DFT results

At the r2SCAN level, CaReO4Cl (space group C2/m) shows a mean Bader atomic volume of calcium of 12.8 Å³, a mean Bader atomic volume of rhenium of 12.1 Å³, a mean Bader atomic volume of oxygen of 18.8 Å³ and a mean Bader atomic volume of chlorine of 35.8 Å³.
At the r2SCAN level, IrNiTi₄ (space group P4/mmm) shows a Ti 3d electron count per atom (filled states) of 2.9, a mean energy of the filled titanium 3d states measured from the Fermi level of -1.67 eV, a Ni 3d electron count per atom (filled states) of 8.8, a mean energy of the filled nickel 3d states measured from the Fermi level of -2.51 eV, an Ir 5d electron count per atom (filled states) of 8.0 and a mean energy of the filled iridium 5d states measured from the Fermi level of -3.72 eV.
At the r2SCAN level, GaRhNb₆ (space group Pm-3) shows an imaginary part of the interband dielectric function at 3 eV of 17 and an imaginary part of the interband dielectric function at 5 eV of 10.
According to r²SCAN+rVV10 shifted to the HSE06 gap, ThTlBr₅ (space group Immm) has a lowest photon energy with direct absorption coefficient α_dir ≥ 1 μm⁻¹ of 4.49 eV, a calculated onset–gap separation (E_onset − E_gap) of 0.54 eV, a lowest photon energy with direct absorption coefficient α_dir ≥ 10 μm⁻¹ of 4.97 eV, an α_dir(589 nm) of 0.00 per μm and a maximum theoretical PV efficiency for a 0.5-micrometer-thick absorber (direct absorption only) of 0.0 %.
At the HSE06 level, SbP₂ (space group C2/m) shows a calculated electronic band gap of 0.00 eV.
According to r2SCAN, Cd₅CaO₆ (space group C2/m) has a main component Vzz of the EFG tensor at Ca of 0.16 ×10²¹ V/m², a ηQ(Ca) of 0.41, a magnitude of the Ca quadrupole coupling constant of 0.158 MHz and a highest ν_NQR(Ca) of 0.033 MHz.
At the r2SCAN level, Au₃Pt₃Hf₂ (space group R32) shows a ΔEf of -0.76 eV/atom.
At the r2SCAN level, Sn₄AuPd₁₅ (space group P4/mmm) shows a DOS at EF of 0.67 per eV per atom.
According to r2SCAN, Sn₂ZnNiLa (space group P4/nmm) has an optical dielectric constant (real part, 633 nm) of 0.90 and an imaginary relative permittivity (2nk) at 633 nm of 20.
According to r²SCAN+rVV10, RbAgThCl6 (space group P-31c) has a volume per atom of 33.4 Å3/atom.
At the r2SCAN level, Ti5Ru4Ir (space group P4/mmm) shows a product of resistivity and electron mean free path along the least favourable axis of 21.2 ×10⁻¹⁶ Ω m² and a current spin polarisation P of 6 %.
According to r2SCAN, TaPtZnO₆ (space group P4₂nm) has an average QTAIM charge of Zn of 1.44 e, an average QTAIM charge of Pt of 1.90 e, an average QTAIM charge of Ta of 3.03 e and an average QTAIM charge of O of -1.06 e.
According to r²SCAN + SOC, AgIrLi₂H₆ (space group P-3m1) has a valence-band spin-splitting energy of 0.00 meV, a spin-splitting parameter α of the valence band of 0.00 eV Å, a CB spin splitting of 0.00 meV and a spin-splitting coefficient αCB of 0.00 eV Å.
At the r2SCAN level, Pt₁₃Fe₃ (space group Amm2) shows a ΔEf of -0.15 eV/atom.
According to r2SCAN, Ca₆N₃IF₂ (space group P-3m1) has a calculated electronic band gap of 2.22 eV.
At the r²SCAN+U level, Cs2LiCeI6 (space group Fm-3m) shows a Cs 5p electron count per atom (filled states) of 6.0, a band center ε_5p − E_VBM of occupied Cs states of -8.00 eV, a Ce 5d electron count per atom (filled states) of 1.8, a Ce 4f electron count per atom (filled states) of 1.2, a band center ε_4f − E_VBM of occupied Ce states of -0.10 eV and an I 5p electron count per atom (filled states) of 5.5.
According to r2SCAN, PtRb₂H₆ (space group Fm-3m) has a main component Vzz of the EFG tensor at Rb of 0.00 ×10²¹ V/m², a main component Vzz of the EFG tensor at Pt of 0.00 ×10²¹ V/m², a main component Vzz of the EFG tensor at H of 1.29 ×10²¹ V/m², a ηQ(H) of 0.00, a magnitude of the H quadrupole coupling constant of 0.089 MHz and a highest ν_NQR(H) of 0.067 MHz.
According to r²SCAN+rVV10, tantalum oxytrifluoride (TaOF₃) (space group Cmcm) has an in-plane electron effective mass of 0.44 m_e, an electron DOS effective mass of 1.9 m_e, a Nc at room temperature of 6.7e+19 cm⁻³, an energy separation between the two lowest conduction bands of 1.22 eV, an effective mass of a hole (m*h) of 1.4 m_e and an in-plane hole mass of 0.96 m_e.
At the r2SCAN level, TiLuO₃Cl (space group C2/m) shows a CBM effective mass of 5.90 m_e.
According to r2SCAN, ZnWNb₂ (space group P4/mmm) has a ⟨ε2^inter⟩ (800–2500 nm) of 45.
At the r2SCAN level, Ti3CrIr2 (space group P4/mmm) shows an average QTAIM charge of Ti of 1.35 e, an average QTAIM charge of Cr of -0.78 e and an average QTAIM charge of Ir of -1.64 e.
At the r2SCAN level, AlCuPdLa (space group R3m) shows a DOS at EF of 0.64 per eV per atom.
According to r2SCAN, Zn₅Cu₄Ta (space group P4/mmm) has an optical dielectric constant (real part, 633 nm) of -9.0 and an imaginary relative permittivity (2nk) at 633 nm of 8.6.
At the r2SCAN level, Ag₂MgCa (space group P4/mmm) shows an imaginary part of the interband dielectric function at 0.5 eV of 27, an imaginary part of the interband dielectric function at 0.75 eV of 19, an imaginary part of the interband dielectric function at 1 eV of 20, an imaginary part of the interband dielectric function at 1.25 eV of 19, an imaginary part of the interband dielectric function at 1.5 eV of 20 and an imaginary part of the interband dielectric function at 2 eV of 11.
At the r2SCAN level, PdZr₅ (space group Cmmm) shows an optical dielectric constant (real part, 633 nm) of -8.5 and an imaginary relative permittivity (2nk) at 633 nm of 20.
According to r2SCAN, GaNiTa₄ (space group I422) has a B0 of 215 GPa.
At the r2SCAN level, Pr₂SbO₅F (space group P2₁/c) shows an elastic stiffness C44 of 66.7 GPa, an elastic stiffness C55 of 48.7 GPa, an elastic stiffness C66 of 72.9 GPa, an elastic stiffness C15 of 14.9 GPa, an elastic stiffness C25 of -14.7 GPa and an elastic stiffness C35 of 10.5 GPa.
At the r²SCAN+rVV10 level, Sc₂YTl₃Se₆ (space group C2/m) shows a calculated electronic band gap of 1.00 eV.
According to r2SCAN, ZrWCr (space group Imma) has a volume per atom of 17.1 Å3/atom.
According to r²SCAN+U, Ti₃Sm₃O₈Se₂ (space group P2₁/m) has an average QTAIM charge of Sm of 2.11 e, an average QTAIM charge of Ti of 2.23 e, an average QTAIM charge of O of -1.31 e and an average QTAIM charge of Se of -1.29 e.
At the r2SCAN level, Cr₃W₄V (space group P4/mmm) shows a color coordinate L* of 80, an a* of -1, a yellowness (b*) of 0.00 and a CIELAB chroma C* of 1.
According to r²SCAN+rVV10, BaAsS2 (space group P21/c) has a bulk modulus divided by modulus of rigidity of 2.18, a speed of sound (longitudinal) of 3.63 km s⁻¹, a transverse sound velocity of 1.93 km s⁻¹, a mean sound speed of 2.16 km s⁻¹, a Debye temperature (ΘD) of 213 K and a minimal lattice thermal conductivity (k_min) of 0.46 W/m·K.